With r²SCAN+rVV10, we obtain for Ca2Hg (Pnma) a heat of formation of -0.4 eV per atom. When it is measured, the formation enthalpy is -120 kJ/mol (298 K, Knudsen effusion mass spectrometry).

With r²SCAN+rVV10, we obtain for Au2HgAs2 (Cmcm) a heat of formation of 0.0 eV per atom.

Calculations on Hg2InSe3I (P1) with r²SCAN+rVV10 yield a heat of formation of -0.4 eV per atom.

With PBEsol, we obtain for ScTiAl6 (P4/mmm) a heat of formation of -0.4 eV per atom.

Calculations on PbZn2PI3 (Amm2) with r²SCAN+rVV10 yield a heat of formation of -0.4 eV per atom.

Calculations on GaAlBr4 (I-42m) with r²SCAN+D4 yield a heat of formation of -1.0 eV per atom.

Calculations on YBeSi (P63/mmc) with PBE yield a heat of formation of -0.7 eV per atom.

With r²SCAN+rVV10, we obtain for LiBaP (P213) a heat of formation of -1.1 eV per atom.

With r2SCAN, we obtain for Cs8Hf4SbF21 (P3m1) a heat of formation of -3.4 eV per atom.

Calculations on RbMo3S3 (P63/m) with r2SCAN yield a heat of formation of -1.0 eV per atom.

With r2SCAN, we obtain for TlCuO (Cmcm) a heat of formation of -0.5 eV per atom.

With r2SCAN, we obtain for LaAlNb2O8 (P-3m1) a heat of formation of -3.1 eV per atom.